freestanding (111)-oriented ZrO2 thin film 5 cation layers thick, cut from the ferroelectric orthorhombic Pca2_1 phase, polar axis ∥ c, double-sided H2O adsorption at 6 per 46 Å² per face; one-shot HSE06 on r²SCAN+rVV10 orbitals and geometries (remark: not checked against measurements; some molecules are loosely bound and turn easily; sensitive to the arrangement of H); ionisation potential shift relative to the clean slab (measured from the bulk valence band maximum, averaged over the two faces) -1.00 eV
freestanding (011)-oriented Hf0.5Zr0.5O2 thin film 6 cation layers thick, cut from the ferroelectric orthorhombic Pca2_1 phase, P ∥ c, alternating Hf/Zr planes, 3 H2O(ads) per face and 1 H⁺ moved (P+ face → P− face) per 37 Å²; one-shot HSE06 on r²SCAN+rVV10 orbitals and geometries (remark: not checked against measurements; some molecules are loosely bound and turn easily; sensitive to the arrangement of H); ionisation potential shift relative to the clean slab (measured from the bulk valence band maximum, averaged over the two faces) -0.30 eV